First-principles data

GeIrNi (space group #194) by DFT (PBEsol) => formation energy from the elements -0.16 eV per atom